DFT-r2SCAN run on Ni2RhZnN in P4/mmm finished: interband part of Im ε(ω) at a photon energy of 3 eV = 6.3, interband part of Im ε(ω) at a photon energy of 5 eV = 9.0
DFT-r2SCAN run on BaCu6Al12 in R-3m finished: interband part of Im ε(ω) at a photon energy of 0.5 eV = 70, interband part of Im ε(ω) at a photon energy of 0.75 eV = 69, interband part of Im ε(ω) at a photon energy of 1 eV = 67, interband part of Im ε(ω) at a photon energy of 1.25 eV = 52, interband part of Im ε(ω) at a photon energy of 1.5 eV = 45, interband part of Im ε(ω) at a photon energy of 2 eV = 33
DFT-r2SCAN run on Zr2ZnAl in P4/mmm finished: interband part of Im ε(ω) at a photon energy of 3 eV = 14, interband part of Im ε(ω) at a photon energy of 5 eV = 8.5
DFT-r2SCAN run on Na2MgPb in P63/mmc finished: interband part of Im ε(ω) at a photon energy of 0.5 eV = 4.6, interband part of Im ε(ω) at a photon energy of 0.75 eV = 4.7, interband part of Im ε(ω) at a photon energy of 1 eV = 8.4, interband part of Im ε(ω) at a photon energy of 1.25 eV = 11, interband part of Im ε(ω) at a photon energy of 1.5 eV = 25, interband part of Im ε(ω) at a photon energy of 2 eV = 28
DFT-r2SCAN run on La2PdAgAs2O2 in P-4m2 finished: interband part of Im ε(ω) at a photon energy of 3 eV = 11, interband part of Im ε(ω) at a photon energy of 5 eV = 4.2
DFT-r2SCAN run on Hf3Cu2 in I4/mmm finished: interband part of Im ε(ω) at a photon energy of 3 eV = 15, interband part of Im ε(ω) at a photon energy of 5 eV = 7.7
DFT-r2SCAN run on Ti2Ta2Rh in I4/mmm finished: interband part of Im ε(ω) at a photon energy of 0.5 eV = 69, interband part of Im ε(ω) at a photon energy of 0.75 eV = 73, interband part of Im ε(ω) at a photon energy of 1 eV = 48, interband part of Im ε(ω) at a photon energy of 1.25 eV = 44, interband part of Im ε(ω) at a photon energy of 1.5 eV = 33, interband part of Im ε(ω) at a photon energy of 2 eV = 20
DFT-r2SCAN run on Ca4YPd5 in P4/mmm finished: interband part of Im ε(ω) at a photon energy of 3 eV = 5.2, interband part of Im ε(ω) at a photon energy of 5 eV = 4.6
DFT-r2SCAN run on Ta6Nb5 in C2/m finished: interband part of Im ε(ω) at a photon energy of 0.5 eV = 51, interband part of Im ε(ω) at a photon energy of 0.75 eV = 14, interband part of Im ε(ω) at a photon energy of 1 eV = 9.8, interband part of Im ε(ω) at a photon energy of 1.25 eV = 10, interband part of Im ε(ω) at a photon energy of 1.5 eV = 9.9, interband part of Im ε(ω) at a photon energy of 2 eV = 10
DFT-r2SCAN run on ZrRhPt6 in P4/mmm finished: interband part of Im ε(ω) at a photon energy of 3 eV = 18, interband part of Im ε(ω) at a photon energy of 5 eV = 8.0
DFT-r2SCAN run on Nb5AlSb2 in I4/mcm finished: interband part of Im ε(ω) at a photon energy of 3 eV = 15, interband part of Im ε(ω) at a photon energy of 5 eV = 9.3
DFT-r2SCAN run on LaZrNi2P2 in P-3m1 finished: interband part of Im ε(ω) at a photon energy of 3 eV = 11, interband part of Im ε(ω) at a photon energy of 5 eV = 8.5
DFT-r2SCAN run on LaMgIrZn2 in Imm2 finished: interband part of Im ε(ω) at a photon energy of 3 eV = 13, interband part of Im ε(ω) at a photon energy of 5 eV = 5.8
DFT-r2SCAN run on Ca2Pt4ZnGa3 in P-4m2 finished: interband part of Im ε(ω) at a photon energy of 3 eV = 7.6, interband part of Im ε(ω) at a photon energy of 5 eV = 6.0
DFT-r2SCAN run on BaMgIn3 in I4mm finished: interband part of Im ε(ω) at a photon energy of 3 eV = 13, interband part of Im ε(ω) at a photon energy of 5 eV = 3.0
DFT-r2SCAN run on Y5Si3C in P63/mcm finished: interband part of Im ε(ω) at a photon energy of 3 eV = 12, interband part of Im ε(ω) at a photon energy of 5 eV = 9.4
DFT-r2SCAN run on Sc2AgAl9 in P4/mmm finished: interband part of Im ε(ω) at a photon energy of 0.5 eV = 68, interband part of Im ε(ω) at a photon energy of 0.75 eV = 50, interband part of Im ε(ω) at a photon energy of 1 eV = 42, interband part of Im ε(ω) at a photon energy of 1.25 eV = 45, interband part of Im ε(ω) at a photon energy of 1.5 eV = 54, interband part of Im ε(ω) at a photon energy of 2 eV = 36
DFT-r2SCAN run on Ag4AuIn in Cmmm finished: interband part of Im ε(ω) at a photon energy of 3 eV = 4.1, interband part of Im ε(ω) at a photon energy of 5 eV = 3.5
DFT-r2SCAN run on PtAuSb in C2/m finished: interband part of Im ε(ω) at a photon energy of 0.5 eV = 90, interband part of Im ε(ω) at a photon energy of 0.75 eV = 69, interband part of Im ε(ω) at a photon energy of 1 eV = 48, interband part of Im ε(ω) at a photon energy of 1.25 eV = 41, interband part of Im ε(ω) at a photon energy of 1.5 eV = 33, interband part of Im ε(ω) at a photon energy of 2 eV = 20
DFT-r2SCAN run on CaNi2Si in Cmcm finished: interband part of Im ε(ω) at a photon energy of 0.5 eV = 20, interband part of Im ε(ω) at a photon energy of 0.75 eV = 16, interband part of Im ε(ω) at a photon energy of 1 eV = 21, interband part of Im ε(ω) at a photon energy of 1.25 eV = 21, interband part of Im ε(ω) at a photon energy of 1.5 eV = 17, interband part of Im ε(ω) at a photon energy of 2 eV = 16
DFT-r2SCAN run on Ti5FeCo4 in P4/mmm finished: interband part of Im ε(ω) at a photon energy of 0.5 eV = 32, interband part of Im ε(ω) at a photon energy of 0.75 eV = 15, interband part of Im ε(ω) at a photon energy of 1 eV = 11, interband part of Im ε(ω) at a photon energy of 1.25 eV = 13, interband part of Im ε(ω) at a photon energy of 1.5 eV = 18, interband part of Im ε(ω) at a photon energy of 2 eV = 21
DFT-r2SCAN run on ScZr2AgN in P4/mmm finished: interband part of Im ε(ω) at a photon energy of 0.5 eV = 13, interband part of Im ε(ω) at a photon energy of 0.75 eV = 21, interband part of Im ε(ω) at a photon energy of 1 eV = 22, interband part of Im ε(ω) at a photon energy of 1.25 eV = 19, interband part of Im ε(ω) at a photon energy of 1.5 eV = 18, interband part of Im ε(ω) at a photon energy of 2 eV = 15
DFT-r2SCAN run on Y2Ru5SiB2 in P4/mbm finished: interband part of Im ε(ω) at a photon energy of 3 eV = 15, interband part of Im ε(ω) at a photon energy of 5 eV = 11
DFT-r2SCAN run on vasilite (Pd16S7) finished: interband part of Im ε(ω) at a photon energy of 3 eV = 9.8, interband part of Im ε(ω) at a photon energy of 5 eV = 8.0
DFT-r2SCAN run on CaIrIn5 in P4/mmm finished: interband part of Im ε(ω) at a photon energy of 3 eV = 10, interband part of Im ε(ω) at a photon energy of 5 eV = 5.7
DFT-r2SCAN run on BaCuF6 in R-3m finished: interband part of Im ε(ω) at a photon energy of 3 eV = 2.1, interband part of Im ε(ω) at a photon energy of 5 eV = 0.74
DFT-r2SCAN run on Y8P3S4 in C2/m finished: interband part of Im ε(ω) at a photon energy of 3 eV = 4.6, interband part of Im ε(ω) at a photon energy of 5 eV = 5.7
DFT-r2SCAN run on Sc4CoGa12 in Im-3m finished: interband part of Im ε(ω) at a photon energy of 3 eV = 21, interband part of Im ε(ω) at a photon energy of 5 eV = 11
DFT-r2SCAN run on SrAg3In3 in Pmmn finished: interband part of Im ε(ω) at a photon energy of 3 eV = 9.1, interband part of Im ε(ω) at a photon energy of 5 eV = 3.5
DFT-r2SCAN run on NbRu2Ir in P4/mmm finished: interband part of Im ε(ω) at a photon energy of 3 eV = 31, interband part of Im ε(ω) at a photon energy of 5 eV = 12
DFT-r2SCAN run on Rh3B2 in R-3c finished: interband part of Im ε(ω) at a photon energy of 3 eV = 7.0, interband part of Im ε(ω) at a photon energy of 5 eV = 10
DFT-r2SCAN run on La2NiRh2Si3 in Amm2 finished: interband part of Im ε(ω) at a photon energy of 0.5 eV = 66, interband part of Im ε(ω) at a photon energy of 0.75 eV = 36, interband part of Im ε(ω) at a photon energy of 1 eV = 31, interband part of Im ε(ω) at a photon energy of 1.25 eV = 26, interband part of Im ε(ω) at a photon energy of 1.5 eV = 19, interband part of Im ε(ω) at a photon energy of 2 eV = 15